DFT results

Compound, System, Functional, Remark, Depth of the bulk conduction band minimum below the mean vacuum level of the two faces [eV]
"slab model of the monoclinic HfO₂ (011) surface (P21/c, free-standing, 8 cation layers)", "uncapped, biaxial strain: +1.5%", r²SCAN+rVV10, not checked against measurements; the k-mesh can miss a band edge, 1.75
"freestanding (010)-oriented ZrO₂ thin film 6 cation layers thick, cut from the ferroelectric orthorhombic Pca2_1 phase", "ε_biaxial = +3%, bare slab, polar axis ∥ [001]", HSE06 on r²SCAN+rVV10 geometries, not checked against measurements; it may have no barrier to the lower form; only metastable; the k-mesh can miss a band edge, 3.26